Computed values

Calculations on the (11-20) surface of Cd3Zn2SSe4 in R3m (6.2 Å film) with optPBE-vdW yield a CBM depth below vacuum of 4.31 eV. With BEEF-vdW, we obtain for the (11-20) surface of CaMg5P4 in P-3m1 (8.4-Å-thick slab) a CBM depth below vacuum of 3.39 eV. With TPSS, we obtain for a sheet of WMoSTe3 in P21/m (2 layers) a CBM depth below vacuum of 3.57 eV. With HSE06+D3, we obtain for an atomically thin sheet of strontium dithionate (SrS2O6) in R3 (thickness of 2 layers) a CBM depth below vacuum of 1.87 eV. Calculations on the (010) surface of CsRbHOCl in Cm (12.9 Å film) with HSEsol yield a CBM depth below vacuum of 1.20 eV. Calculations on a sheet of rhombohedral Bi2Te3 in R-3m (1 layer) with DFT (LDA) yield a CBM depth below vacuum of 4.65 eV. In experiments on Bi2Te3 (R-3m), the electron affinity is 5.2 eV. With TASK, we obtain for the (010) surface of Pb3Sn2S2Te3 in Cm (8.7-Å-thick slab) a CBM depth below vacuum of 2.99 eV. Calculations on the (11-20) surface of Ba2Zn2O2SeTe in P3m1 (4.2-Å-thick slab) with HISS+SOC yield a CBM depth below vacuum of 1.49 eV. Calculations on the (100) surface of RbNbAsO5Cl in P4/nmm (10.0-Å-thick slab) with HSE03 yield a CBM depth below vacuum of 3.66 eV. With DFT-r2SCAN, we obtain for I-site Br in a sheet of NbO2I (doped with 25% bromine) (remark: doubtful) a CBM depth below vacuum of 5.03 eV. With DFT (LDA), we obtain for the (10-10) surface of wurtzite lithium bromide (10.7-Å-thick slab) a CBM depth below vacuum of 2.79 eV. Calculations on the (010) surface of Ba2SrWO6 in C2/m (9.0 Å film) with DFT-PBEsol yield a CBM depth below vacuum of 2.75 eV. Calculations on the (101) surface of BaCaAsF in P4/nmm (8.4-Å-thick slab) with PBEsol+D3(BJ) (remark: doubtful: the cells may differ in a second way, such as a distortion that only some of them made, so their differences needn't come from the stated change) yield a CBM depth below vacuum of 2.02 eV. With DFT-HSE06, we obtain for the (001) surface of NaMoF6 in Fm-3m (12.6-Å-thick slab) (remark: doubtful) a CBM depth below vacuum of 5.70 eV. With r2SCAN+D3(BJ)-ATM+SOC, we obtain for the (100) surface of Rb5H3Cl2 in C2/m (12.5-Å-thick slab) a CBM depth below vacuum of 0.81 eV. With SG4, we obtain for an atomically thin sheet of RhSeI in P2_1/m (thickness of 2 layers) a CBM depth below vacuum of 4.04 eV. With DFT-HSE06, we obtain for the (100) surface of BaMgSnAs2 in Cmc21 (4.5 Å film) a CBM depth below vacuum of 1.88 eV. Calculations on the (010) surface of Ba3Cu2O5 in Immm (4.0-Å-thick slab) with DFT-PBEsol yield a CBM depth below vacuum of 3.18 eV. With HISS, we obtain for the (100) surface of Li2EuGeS4 in I-42m (9.7 Å film) a CBM depth below vacuum of 3.95 eV. Calculations on the (11-20) surface of potassium hexafluoroarsenate (KAsF6) in R-3m (3.7-Å-thick slab) with DFT-PBEsol yield a CBM depth below vacuum of 3.49 eV. Calculations on the (010) surface of CsHO in Pnma (8.6-Å-thick slab) with r2SCAN+rVV10 yield a CBM depth below vacuum of 0.55 eV. Calculations on the (010) surface of CdHg4SSe4 in Imm2 (4.3-Å-thick slab) with DFT-HSE06 yield a CBM depth below vacuum of 3.97 eV. Calculations on the (110) surface of Rb2HgO2 in I4/mmm (11.6 Å film) with HSE12s+SOC yield a CBM depth below vacuum of 1.16 eV. Calculations on the (100) surface of orthorhombic silver indium selenide (7.3-Å-thick slab) with DFT-PBEsol yield a CBM depth below vacuum of 4.57 eV.